First-principles data

crystal  case  functional  remark  isotropic HFCC of ⁶⁷Zn [MHz]  zinc-67 principal hyperfine parameter A of smallest magnitude [MHz]  ⁶⁷Zn hyperfine principal value (intermediate in magnitude) [MHz]  zinc-67 principal hyperfine parameter A of largest magnitude [MHz]
amorphous multicomponent oxide with In, Ga and Zn cations in a mole ratio of 1:3:6  Zn atom (neighbours O at 1.84, 1.89 and 1.91 Å; nearest metal Zn at 2.97 Å; 4.65 Å from the defect) at an O vacancy (charge +1; the missing O was bonded to 1 Ga and 3 Zn; nearest metals Zn at 1.8 Å, Ga at 1.8 Å, Zn at 2.4 Å, Zn at 2.7 Å and Zn at 3.3 Å)  HSE06 on r2SCAN geometries  not checked against measurements; a learned potential made the glass; the isotropic part lacks core polarization; this form is never the stable one in HSE06  14.0  12.9  13.6  15.4
amorphous oxide of In and Zn in the atomic ratio 1:3  Zn atom (neighbours O at 1.92, 1.97, 1.97 and 2.09 Å; nearest metal Zn at 2.89 Å; 2.38 Å from the defect) at interstitial H (charge 0; as H on metal; nearest metals Zn at 1.8 Å, Zn at 1.8 Å, Zn at 2.4 Å, Zn at 3.0 Å and Zn at 3.1 Å)  HSE06 on r2SCAN geometries  a learned potential made the glass; the structure isn't a minimum in HSE06; the isotropic part lacks core polarization; this form is never the stable one in HSE06  -13.1  -12.6  -12.8  -13.7
amorphous InGaZnO4  Zn atom (neighbours O at 1.93, 1.97, 1.99 and 2.07 Å; H at 1.81 Å; nearest metal Zn at 2.80 Å; 1.81 Å from the defect) at an O vacancy holding two H (charge +1; as two H on metals; the missing O was bonded to 1 Ga and 3 Zn; nearest metals Zn at 1.8 Å, Zn at 1.9 Å, Zn at 2.6 Å, Ga at 3.1 Å and In at 3.4 Å)  r²SCAN  a learned potential made the glass; the structure isn't a minimum in HSE06; the isotropic part lacks core polarization; this form is never the stable one in HSE06  -40.1  -28.1  -37.9  -54.2
amorphous multicomponent oxide with In, Ga and Zn cations in a mole ratio of 1:2:1  Zn atom (neighbours O at 1.94, 1.96, 1.97 and 2.31 Å; H at 1.69 Å; nearest metal Zn at 3.10 Å; 1.69 Å from the defect) at interstitial H (charge 0; as H on metal; nearest metals Zn at 1.7 Å, Zn at 2.6 Å, Ga at 2.9 Å, Ga at 3.2 Å and Zn at 3.3 Å)  r²SCAN  a learned potential made the glass; the structure isn't a minimum in HSE06; the isotropic part lacks core polarization; this form is never the stable one in HSE06  -14.0  9.0  -19.5  -31.6
amorphous In-Ga-Zn oxide (In:Ga:Zn = 2:1:2)  Zn atom (neighbours O at 1.97, 1.97 and 2.13 Å; nearest metal Ga at 2.84 Å; 1.9 Å from the defect) with the most spin in its sphere at an O vacancy (charge +1; the missing O was bonded to 2 In, 1 Ga and 1 Zn; nearest metals Zn at 1.9 Å, In at 2.2 Å, Ga at 2.4 Å, In at 2.6 Å and Zn at 3.1 Å)  r²SCAN  not checked against measurements; a learned potential made the glass; it may ionize in a larger cell; the isotropic part lacks core polarization; this form is never the stable one in HSE06  408  401  402  421
amorphous oxide of Ga and Zn in the atomic ratio 1:1  Zn atom (neighbours O at 1.84, 1.91 and 2.05 Å; nearest metal Zn at 2.87 Å; 2.02 Å from the defect) at an O vacancy (charge +1; the missing O was bonded to 2 Ga and 2 Zn; nearest metals Ga at 1.7 Å, Zn at 2.0 Å, Ga at 2.5 Å, Zn at 2.7 Å and Zn at 2.9 Å)  r²SCAN  not checked against measurements; a learned potential made the glass; the isotropic part lacks core polarization; this form is never the stable one in HSE06  57.8  49.9  52.3  71.2
amorphous In-Zn oxide (In:Zn = 1:2)  Zn atom (neighbours O at 1.87, 1.99 and 2.04 Å; nearest metal In at 2.66 Å; 3.06 Å from the defect) at an O vacancy holding one H (charge 0; as H on metal; the missing O was bonded to 3 Zn; nearest metals Zn at 1.6 Å, Zn at 1.7 Å, Zn at 2.8 Å, Zn at 3.1 Å and In at 3.2 Å)  r²SCAN  not checked against measurements; a learned potential made the glass; the isotropic part lacks core polarization; this form is never the stable one in HSE06  309  296  299  333
amorphous oxide of Ga and Zn in the atomic ratio 1:5  Zn atom (neighbours O at 1.98, 2.01 and 2.02 Å; nearest metal Zn at 2.58 Å; 1.64 Å from the defect) with the most spin in its sphere at an O vacancy (charge +1; the missing O was bonded to 4 Zn; nearest metals Zn at 1.6 Å, Zn at 2.1 Å, Zn at 2.7 Å, Zn at 2.7 Å and Ga at 3.2 Å)  LAK on r2SCAN geometries  not checked against measurements; a learned potential made the glass; the isotropic part lacks core polarization; this form is never the stable one in HSE06  284  271  276  307
amorphous multicomponent oxide with In, Ga and Zn cations in a mole ratio of 4:1:1  Zn atom (neighbours O at 1.86, 1.93, 1.97 and 2.24 Å; nearest metal Zn at 2.99 Å; 4.04 Å from the defect) at interstitial H (charge 0; as H on metal; nearest metals Zn at 1.8 Å, Zn at 2.3 Å, Zn at 2.3 Å, Ga at 2.3 Å and Ga at 2.5 Å)  r²SCAN  a learned potential made the glass; the structure isn't a minimum in HSE06; the isotropic part lacks core polarization; this form is never the stable one in HSE06  -3.3  0.0  -4.0  -6.0
amorphous In-Ga-Zn oxide (In:Ga:Zn = 1:1:2)  Zn atom (neighbours O at 1.97, 1.98, 2.01 and 2.02 Å; nearest metal Zn at 2.89 Å; 5.1 Å from the defect) at an O vacancy holding one H (charge 0; as H on metal; the missing O was bonded to 2 Ga and 1 Zn; nearest metals Ga at 1.9 Å, Zn at 2.5 Å, Ga at 2.7 Å, Zn at 3.1 Å and Zn at 3.2 Å)  r²SCAN  not checked against measurements; a learned potential made the glass; the isotropic part lacks core polarization; this form is never the stable one in HSE06  20.3  19.2  19.5  22.1
amorphous multicomponent oxide with In, Ga and Zn cations in a mole ratio of 1:3:2  Zn atom (neighbours O at 1.94, 1.97, 2.01 and 2.02 Å; nearest metal Ga at 3.17 Å; 5.7 Å from the defect) at an O vacancy holding one H (charge 0; as H on metal; the missing O was bonded to 1 In, 1 Ga and 2 Zn; nearest metals Ga at 1.6 Å, Zn at 1.9 Å, In at 2.6 Å, Zn at 2.6 Å and Zn at 3.6 Å)  r²SCAN  not checked against measurements; a learned potential made the glass; it may ionize in a larger cell; the isotropic part lacks core polarization; this form is never the stable one in HSE06  16.0  15.1  15.4  17.4
amorphous multicomponent oxide with In, Ga and Zn cations in a mole ratio of 5:1:6  Zn atom (neighbours O at 1.93, 1.96, 2.02 and 2.07 Å; nearest metal In at 2.86 Å; 4.72 Å from the defect) at an O vacancy holding one H (charge 0; as H on metal; the missing O was bonded to 2 In and 2 Zn; nearest metals In at 1.8 Å, In at 2.0 Å, In at 2.5 Å, Zn at 2.5 Å and Zn at 2.8 Å)  LAK on r2SCAN geometries  not checked against measurements; a learned potential made the glass; it may ionize in a larger cell; the isotropic part lacks core polarization; this form is never the stable one in HSE06  13.4  12.6  12.9  14.8